crystal & symmetry & case & functional & result \\
\hline
4H-silicon carbide & - & -2.4% biaxial strain in the (0001) plane, other dimensions held & GFN1-xTB (tight binding) & elastic strain energy 22.34 meV atom⁻¹; mean biaxial stress (tension positive) -13.87 GPa \\
CuAu-ordered Ga₀.₅In₀.₅P & P-4m2, No. 115 & +2.4% biaxial strain in the (001) plane, other dimensions held & DFT (PBEsol) & elastic strain energy 12.37 meV atom⁻¹; mean biaxial stress (tension positive) 3.568 GPa \\
Hg₄SSeTe₂ & P3m1, No. 156 & +2.4% uniaxial strain along [0001] & r2SCAN meta-GGA & elastic strain energy 3.282 meV atom⁻¹; σ (uniaxial, tension positive) 1.412 GPa \\
Zr₂TiSnS₈ & C2/m, No. 12 & +1.6% biaxial strain in the (100) plane & DFT-LDA & elastic strain energy 2.391 meV atom⁻¹; mean biaxial stress (tension positive) 1.119 GPa \\